Computed values

* CCHC adsorbed on the Ir (111) facet: optB88-vdW//rev-vdW-DF2 (remark: the same calculation in rev-vdW-DF2 missed its lab check) formation energy w.r.t. CH₄(g) + H₂(g) 3.97 eV
* Mo(C2H4)Cl4 adsorbed on Mo(110): r²SCAN+rVV10//rev-vdW-DF2 (remark: the same calculation in rev-vdW-DF2 missed its lab check; some starts fell apart, so it may be short-lived) formation energy w.r.t. Mo(s) + CH₄(g) + HCl(g) + H₂(g) -5.01 eV
* RhCl(CO) on the (111) surface of rhodium precovered with 6.0 nitrogen atoms per nm², supercell area of 1.01 nm²: optB88-vdW//rev-vdW-DF2 (remark: the same calculation in rev-vdW-DF2 missed its lab check on clean surfaces; the layer has a lower arrangement that the search missed) formation energy with Rh(s), CH₄(g), H₂O(g), HCl(g) and H₂(g) as reference species 0.93 eV, E_ads − E_ads(clean surface), positive if weaker 0.68 eV
* oxygen interstitial in melt-quenched amorphous InGaZnO₄ (3 K/ps), site whose q = 0 relaxed structure is a peroxide, cation distances 2.05 Å (Zn), 2.24 Å (In) and 2.26 Å (In) for one O, 2.13 and 2.17 Å (both In) for the other, n-type limit with EF at the CBM, ½O₂ reservoir: hybrid DFT (HSE06) (remark: a learned potential made the glass; not checked against measurements, and a related check on crystals missed; one site in one model; includes a lasting rearrangement of the glass) E^f (q = -2) -0.86 eV
* Ru(CH₂CHCH₂) adsorbed on the Ru (0001) facet: r²SCAN+rVV10//rev-vdW-DF2 (remark: the same calculation in rev-vdW-DF2 missed its lab check) formation energy, ΔE_form, using solid Ru, CH₄ gas and H₂ gas as references 3.21 eV
* (CH3)3CN adsorbed on Si-terminated hexagonal MoSi2(10-11): RPBE//rev-vdW-DF2 (remark: the same calculation in rev-vdW-DF2 missed its lab check) energy of formation from CH₄(g), NH₃(g) and H₂(g) 3.57 eV